Simulation summary

Within PET-MAD-S 1.6 (machine-learned potential), Mg4ZnTe5 [R-3m] is found to have a bulk modulus of 47 GPa. Within DFT (PBEsol), Ga2PSb [P3m1] (P3m1 order with 12% unlike pairs) is found to have an energy relative to the P3m1 order with 25% unlike pairs of -1.516 meV/atom. NbCoCu4 [F-43m, No. 216] (under biaxial strain of -3% in the (001) plane) was studied in HSE06 hybrid DFT, where its computed band gap equals 0.00 eV. Within LAK, KTiSe2 [C2/c] (on the lattice of RbTiSe2) is found to have a net moment of 0.25 μB/atom. SrMnTeO6 [P312] was studied in HSE06 hybrid DFT, where its elastic Debye temperature equals 461.7 K. Within DFT (PBEsol), TiCo [Pm-3m, No. 221] is found to have an orbital moment of the most magnetic element of 0.025 μB. Mn3FeCo2Ni6 [Pmm2, No. 25] (under biaxial strain of -1% in the (001) plane) was studied in HISS, where its density of states within about 0.4 eV of the Fermi level equals 0.362 states/eV per atom, its spin polarisation near the Fermi level equals -54.87 % and its largest spin moment on one atom equals 3.864 μB. TaPd5Si [P4/mmm] was studied in DFT-LDA (remark: doubtful: it includes the strain energy of another functional's geometry), where its energy of formation equals -0.55 eV/atom. In2ZrBr6 [P-31m, No. 162] (external pressure of 3 GPa) was studied in r2SCAN+rVV10, where its volume equals 30.5 Å³/atom. Within PET-OMat-S (machine-learned potential), AgCo4MnSe8 [F-43m, No. 216] (remark: without LO-TO splitting) is found to have a top optical phonon of 271 cm-1. Within DFT (PBEsol), MgSc4Ag2Zn [R-3m, No. 166] is found to have a lowest optical phonon at the zone centre (negative if imaginary) of 63.06 cm⁻¹. Within r2SCAN meta-GGA, orthorhombic CsPbBr3 [Pnma] (-2.4% uniaxial strain along [010], other dimensions held) is found to have a mean distance to the nearest neighbour of 3.101 Å, a shortest distance from Br to its first shell of neighbours of 2.864 Å and a longest distance from Br to its first shell of neighbours of 3.236 Å. In4Al3N2As5 [R3m, No. 160] was studied in GFN1-xTB (tight binding), where its volume equals 21.4 Å³/atom. AgBGeSe4 [I-4, No. 82] was studied in DFT (PBEsol), where its volume equals 22.6 Å³/atom. LuSb2O4Cl [P4/mmm, No. 123] was studied in r2SCAN meta-GGA, where its bulk modulus equals 87 GPa. kyanite (Al2SiO5) (under biaxial strain of -1% in the (001) plane) was studied in r2SCAN meta-GGA (remark: doubtful: a label or description may not fit the structure that was computed), where its hole mass (harmonic mean over directions) equals 2.315 m_e, its energy relative to the unstrained cell equals 2.614 meV/atom and its mean in-plane stress, positive in tension equals -4.196 GPa.